At the r2SCAN meta-GGA level, a Ga atom (bonded to 4 O; 3.60 Å from the defect) at interstitial H (charge -1; as H on metal; nearest metals Zn at 1.7 Å, Zn at 1.8 Å, Zn at 2.9 Å, In at 3.0 Å and Ga at 3.6 Å) in reduced-density amorphous InGaZnO₄ (ρ = 5.24 g cm⁻³) (remark: not checked against measurements; a learned potential made the glass; usually not the lowest form at this charge; includes a lasting rearrangement of the glass; without the cell's charged background, about 0.2 eV higher per unit of positive charge; with the core hole its sign may differ) shows an initial-state ΔBE(Ga 1s) vs. the Ga mean in the defect-free film of 0.36 eV and an initial-state Ga 1s core-level binding energy shift relative to the same atom in the defect-free structure of -0.08 eV.